Simulation summary

InGaZnO4 [P2/m], Mg on Zn's site next to interstitial F, with its cations ordered, net spin 2 μB at charge +1 and 1 μB at charge 0, in a metastable form at charge 0; HISS + one-dimensional multiphonon theory with HSE06 coupling (remark: the same atoms are lower as another defect; the spin is unsure; from an extrapolated curve; other routes probably dominate; such values missed their lab check badly, and real capture can be far faster); σn(T = 300 K) for direct multiphonon capture of an electron at a defect of charge +1: 4.7e-22 cm²; σp(T = 300 K) for direct multiphonon capture of a hole at a defect of charge 0: 9.9e-17 cm²
bare β-Ga2O3(010), O atom (bonded to C, and to 2 Ga of the surface) of intact adsorbed HCOOH, coverage 0.73 per nm²; r2SCAN+rVV10 (remark: the surface is metastable, as it has a lower form; at best metastable, as a reacted form is lower; a bond of the surface opens); O–C bond length: 1.41 Å; distance from O to the nearest surface Ga atom: 1.86 Å; d_max(O–Ga) to the surface: 2.26 Å; height relative to the topmost heavy atom of the surface before adsorption: 0.1 Å
amorphous ternary oxide containing indium and gallium in a mole ratio of 2 to 1, 16 O atoms (those within 4 Å of the defect) at an O vacancy holding one H (charge +1; as H on metal; the missing O was bonded to 4 In; nearest metals In at 2.1 Å, In at 2.1 Å, In at 2.4 Å, In at 2.5 Å and Ga at 3.4 Å); r2SCAN (remark: not checked against measurements; a learned potential made the glass; without the cell's charged background, about 0.2 eV higher per unit of positive charge); mean O 1s ΔBE (initial state, same atoms, defective minus defect-free): 0.16 eV
amorphous ternary oxide containing indium and zinc in a mole ratio of 1 to 3, Zn atom (bonded to 4 O; 2.50 Å from the defect) at an O vacancy (charge +2; the missing O was bonded to 2 In and 2 Zn; nearest metals Zn at 2.1 Å, Zn at 2.5 Å, In at 2.5 Å, Zn at 2.9 Å and In at 2.9 Å); HSE06 on r2SCAN geometries (remark: such values missed their lab check; a learned potential made the glass; includes a lasting rearrangement of the glass); ⁶⁷Zn NQCC (C_Q): 38.1 MHz
gas-phase protonolysis MoO2F2 + (CH3)3CNH2 → MoO2((CH3)3CNH)F + HF; ωB97M-V//ωB97X-D3(BJ); κ_Eck at 100 °C for the highest-lying TS: 1; κ_Eck at 200 °C for the highest-lying TS: 1; κ_Eck at 300 °C for the highest-lying TS: 1; κ_Eck at 400 °C for the highest-lying TS: 1
corundum (Al2O3), Hf_Al-Ga_Al, charge 0, spin 1/2, about C3 symmetry, nucleus: O with 3 Al at 1.85 to 2.00 Å and 1 Ga at 1.87 Å, 1.87 Å from the atom with the most spin, mean of 3 alike; PBEsol on HSE06 geometries (remark: this charge is never the stable one); a_iso(¹⁷O): -41.0 MHz; uniaxial hyperfine constant b of the oxygen-17 nucleus (A∥ = a + 2b): -5.01 MHz; ¹⁷O quadrupole coupling constant: 2.50 MHz; net unpaired spin inside the atomic Voronoi polyhedron: 0.032 electrons
aqueous-phase reaction of NH2O⁻ with GeH(GeH3)2-GeH3 (Ge cluster model) that breaks the Ge-Ge bond, with 3 extra water molecules treated explicitly, 1 mol L⁻¹ etchant, direct pathway involving no adduct; ωB97M-V/SMD//B3LYP-D4 (remark: this method missed its lab check; no saddle was found, so a constrained structure stands in for it); electronic energy of the first transition state relative to the separated reactants (Ge-O forms and Ge-Ge breaks): 30.5 kJ/mol
amorphous ternary oxide containing gallium and zinc in a mole ratio of 5 to 1, Ga atom (bonded to 5 O; to 4 O without the defect; 3.67 Å from the defect) at an O vacancy (charge +2; the missing O was bonded to 2 Ga and 1 Zn; nearest metals Zn at 2.2 Å, Ga at 2.4 Å, Ga at 2.9 Å, Zn at 3.3 Å and Ga at 3.3 Å); LAK on r2SCAN geometries (remark: such values missed their lab check; a learned potential made the glass; includes a lasting rearrangement of the glass); quadrupole interaction constant C_Q of the ⁷¹Ga nucleus: 17.2 MHz